Within r2SCAN with HSE06 band edges, Ba$_3$Ni on top of a-Al$_2$O$_3$ (remark: a learned potential made the glass; doubtful) is found to have a Schottky barrier Φ$_p$ of 5.10 eV.
Within r2SCAN with HSE06 band edges, Rh on top of a-Al$_2$O$_3$ (remark: a learned potential made the glass; doubtful) is found to have a Schottky barrier Φ$_p$ of 3.47 eV.